Computed values

According to r²SCAN+rVV10, a neutral Sc atom on Al's site in H-covered AlN(000$\bar{1}$) (θ(H) = 3/4 of atop sites, 1.00 nm² surface cell) (remark: this method missed its lab check) has a segregation energy from the sixth atomic layer to the second atomic layer (negative if favourable) of 0.04 eV and a segregation energy from the sixth atomic layer to the fourth atomic layer (negative if favourable) of -0.22 eV.

At the HSE06-D3(BJ)//r²SCAN+rVV10 level, a neutral Si atom on Ga's site in bare GaAs(110) with an in-plane strain of −3.0% (1.27 nm² supercell) (remark: r2SCAN+rVV10 missed its lab check; its electronic state is in doubt) shows a segregation energy from the 6th to the 2nd atomic layer, negative if favorable of -0.53 eV and an E(layer 4) − E(layer 6) of -0.26 eV.

At the rev-vdW-DF2//r²SCAN+rVV10 level, a neutral Y atom on Ga's site in H-terminated GaN(000$\bar{1}$) (75% H coverage of the top-layer atoms, lateral cell area 1.05 nm²) (remark: r2SCAN+rVV10 missed its lab check) shows a segregation energy from the 6th to the 2nd atomic layer, negative if favorable of -0.21 eV.